Calculated properties

rev-vdW-DF2 gives an ordered monolayer of the carboxylic acid C3H6O2 (R-COOH → RCOO* + ½ H2, R = ethyl) on clean Mo(110) (packing density 4.77 molecules/nm², 1 per supercell) (remark: a carboxylate has bent over, and binds through its carbon too) an average number of molecule–surface bonds of 6 per molecule, an average O–Mo bond length (molecule–surface) of 2.17 Å and an average C–Mo bond length (molecule–surface) of 2.46 Å.